First-principles data

Within rev-vdW-DF2, the reaction CH3C(O)2CHC(CH)O* + O* → CH3C(O)2CHC(C)O* + OH* on the Mo(110) surface (remark: this method missed its lab check) is found to have an activation barrier from the separately adsorbed reactants of 1.39 eV.